Simulation summary

Calculations on La2AsTe(10-10) surface in R-3m, No. 166 (slab thickness = 11.4 Å) with DFT (r2SCAN) yield a surface energy σ of 1.15 J/m².
With DFT (r2SCAN), we obtain for LiTaIrAl(110) surface in F-43m, No. 216 (slab thickness = 10.8 Å) a surface energy σ of 2.46 J/m².